Q: What does r2SCAN molecular dynamics give for one impact of a neutral 25 eV Ar atom on β-Si3N4(0001) with 6.0 NH2 and 6.0 NH per nm², after 4.0 exchanges per nm² of NH2 for F (incident along the normal, aimed at a point 0.1 Å from the highest Si atom, on a line that passes 0.54 Å from H 0.8 Å above the top and 0.95 Å from N at the top, slab at 0 K) (remark: the total energy wasn't well conserved; one trajectory, not a mean)?
A: The greatest recoil energy of any of the slab's Si atoms is 1.54 eV, the greatest recoil energy of any of the slab's N atoms is 5.70 eV, the greatest recoil energy of any of the slab's H atoms is 2.77 eV and the greatest recoil energy of any of the slab's F atoms is 0.40 eV.